GaAs (space group #216), recoiling As atom, 14.3 eV PKA bonded to 4 Ga, 144-atom supercell, 0 K, recoil along [0.75 0.4 1], 54° from the direction to a bonded neighbor, impact parameter 1.3 Å relative to the As atom 3.8 Å ahead, single trajectory
functional: r²SCAN molecular dynamics
primary knock-on atom (PKA) kinetic energy Ek at a simulation time of 679.82 fs: 0.08 eV

SiO2, recoiling O atom, α-quartz structure, bonded to 2 Si, 180-atom cell at 0 K, kicked along [-0.02 0.02 0.01 -1], 43° from pointing at a bonded neighbour, on a line that passes 1.1 Å from the Si atom 1.2 Å ahead, one trajectory after a recoil of 22.6 eV
functional: r²SCAN molecular dynamics
primary knock-on atom (PKA) kinetic energy Ek at a simulation time of 313.57 fs: 0.28 eV

SiC (space group #216), recoiling C atom, 20.6 eV PKA bonded to 4 Si, 184-atom supercell, 0 K, recoil along [0.17 -1 0.01], 48° from the direction to a bonded neighbor, impact parameter 0.7 Å relative to the C atom 4.3 Å ahead, single trajectory
functional: r²SCAN molecular dynamics
primary knock-on atom (PKA) kinetic energy Ek at a simulation time of 2.51 fs: 18.21 eV
primary knock-on atom (PKA) kinetic energy Ek at a simulation time of 3.17 fs: 17.00 eV
primary knock-on atom (PKA) kinetic energy Ek at a simulation time of 5.3 fs: 12.91 eV
primary knock-on atom (PKA) kinetic energy Ek at a simulation time of 7.76 fs: 9.82 eV
primary knock-on atom (PKA) kinetic energy Ek at a simulation time of 10.54 fs: 8.40 eV
primary knock-on atom (PKA) kinetic energy Ek at a simulation time of 16.77 fs: 4.85 eV

AlN (space group #186), recoiling N atom, hexagonal wurtzite lattice, struck atom bound to 4 aluminum atoms, cell of 192 atoms at 0 K, a single 29.7 eV recoil in the [-0.79 -0.21 1 -0.34] direction, 40° from heading straight for a bonded atom, initial line of flight missing the aluminum atom 1.5 Å ahead by 1.2 Å
functional: r²SCAN molecular dynamics
primary knock-on atom (PKA) kinetic energy Ek at a simulation time of 26.51 fs: 1.46 eV
primary knock-on atom (PKA) kinetic energy Ek at a simulation time of 38.72 fs: 0.92 eV
primary knock-on atom (PKA) kinetic energy Ek at a simulation time of 58.17 fs: 0.47 eV
primary knock-on atom (PKA) kinetic energy Ek at a simulation time of 86.35 fs: 1.81 eV
primary knock-on atom (PKA) kinetic energy Ek at a simulation time of 131.71 fs: 0.15 eV
primary knock-on atom (PKA) kinetic energy Ek at a simulation time of 196.92 fs: 0.29 eV

Si (space group #227), recoiling Si atom, primary knock-on atom with 4 bonds to Si, given 14.3 eV of kinetic energy along [0.77 -1 0.16], 43° from head-on with a bonded neighbor, aimed 0.7 Å wide of the Si atom 3.8 Å ahead, one 144-atom simulation at 0 K
functional: r²SCAN molecular dynamics
primary knock-on atom (PKA) kinetic energy Ek at a simulation time of 38.06 fs: 3.40 eV
primary knock-on atom (PKA) kinetic energy Ek at a simulation time of 57.57 fs: 1.48 eV
primary knock-on atom (PKA) kinetic energy Ek at a simulation time of 84.37 fs: 0.47 eV

ordered Si0.5Ge0.5 (space group #216), recoiling Ge atom, PKA bonded to 4 Si, 144-atom supercell, T = 0 K, recoil about 3° off [100] and 52° from the direction to a bonded neighbor, impact parameter 1.8 Å with the Si atom 4.2 Å ahead, single trajectory at a PKA energy of 17.2 eV
functional: r²SCAN molecular dynamics
primary knock-on atom (PKA) kinetic energy Ek at a simulation time of 58.97 fs: 5.65 eV
primary knock-on atom (PKA) kinetic energy Ek at a simulation time of 91.11 fs: 0.21 eV
primary knock-on atom (PKA) kinetic energy Ek at a simulation time of 135.39 fs: 0.09 eV
primary knock-on atom (PKA) kinetic energy Ek at a simulation time of 199.98 fs: 0.63 eV
primary knock-on atom (PKA) kinetic energy Ek at a simulation time of 297.82 fs: 0.22 eV
primary knock-on atom (PKA) kinetic energy Ek at a simulation time of 446.87 fs: 0.14 eV

Si3N4, recoiling N atom, β-Si3N4 structure, off the threefold axes, bonded to 3 Si, 182-atom cell at 0 K, kicked along [-0.17 0.03 0.14 1], 56° from pointing at a bonded neighbour, on a line that passes 1.4 Å from the Si atom 1.0 Å ahead, one trajectory after a recoil of 20.6 eV
functional: r²SCAN molecular dynamics
primary knock-on atom (PKA) kinetic energy Ek at a simulation time of 26.14 fs: 5.22 eV
primary knock-on atom (PKA) kinetic energy Ek at a simulation time of 39.57 fs: 2.74 eV
primary knock-on atom (PKA) kinetic energy Ek at a simulation time of 59.74 fs: 0.25 eV
primary knock-on atom (PKA) kinetic energy Ek at a simulation time of 87.72 fs: 0.28 eV
primary knock-on atom (PKA) kinetic energy Ek at a simulation time of 129.63 fs: 0.18 eV
primary knock-on atom (PKA) kinetic energy Ek at a simulation time of 195.42 fs: 0.06 eV

HfO2, recoiling O atom, monoclinic baddeleyite structure, axes a < b < c, β = 99°, bonded to 4 Hf, 192-atom cell at 0 K, kicked along [0.17 -1 0.28], 30° from pointing at a bonded neighbour, on a line that passes 1.1 Å from the Hf atom 1.9 Å ahead, one trajectory after a recoil of 35.7 eV
functional: r²SCAN molecular dynamics
primary knock-on atom (PKA) kinetic energy Ek at a simulation time of 2.71 fs: 32.09 eV
primary knock-on atom (PKA) kinetic energy Ek at a simulation time of 3.81 fs: 27.57 eV
primary knock-on atom (PKA) kinetic energy Ek at a simulation time of 5.53 fs: 17.92 eV
primary knock-on atom (PKA) kinetic energy Ek at a simulation time of 8.27 fs: 14.79 eV
primary knock-on atom (PKA) kinetic energy Ek at a simulation time of 12.26 fs: 15.63 eV
primary knock-on atom (PKA) kinetic energy Ek at a simulation time of 19.14 fs: 7.65 eV

Al2O3, recoiling O atom, corundum structure, PKA coordinated by 4 Al, 190-atom supercell at 0 K, recoil direction [-0.77 -0.23 1 0.05], 53° from the direction to a bonded neighbor, impact parameter 0.6 Å with the O atom 2.5 Å ahead, single trajectory, PKA energy 24.8 eV
functional: r²SCAN molecular dynamics
primary knock-on atom (PKA) kinetic energy Ek at a simulation time of 27.83 fs: 2.29 eV
primary knock-on atom (PKA) kinetic energy Ek at a simulation time of 42.07 fs: 1.45 eV
primary knock-on atom (PKA) kinetic energy Ek at a simulation time of 63.65 fs: 0.45 eV
primary knock-on atom (PKA) kinetic energy Ek at a simulation time of 92.97 fs: 0.23 eV
primary knock-on atom (PKA) kinetic energy Ek at a simulation time of 139.11 fs: 0.50 eV
primary knock-on atom (PKA) kinetic energy Ek at a simulation time of 210.23 fs: 0.15 eV

MgO (space group #225), recoiling O atom, 24.8 eV PKA bonded to 6 Mg, 184-atom supercell, 0 K, recoil along [-0.24 -0.73 1], 37° from the direction to a bonded neighbor, impact parameter 0.7 Å relative to the O atom 2.9 Å ahead, single trajectory
functional: r²SCAN molecular dynamics
primary knock-on atom (PKA) kinetic energy Ek at a simulation time of 2.6 fs: 23.45 eV
primary knock-on atom (PKA) kinetic energy Ek at a simulation time of 3.91 fs: 21.59 eV
primary knock-on atom (PKA) kinetic energy Ek at a simulation time of 5.92 fs: 17.34 eV
primary knock-on atom (PKA) kinetic energy Ek at a simulation time of 8.86 fs: 11.70 eV
primary knock-on atom (PKA) kinetic energy Ek at a simulation time of 12.38 fs: 8.59 eV
primary knock-on atom (PKA) kinetic energy Ek at a simulation time of 18.9 fs: 5.37 eV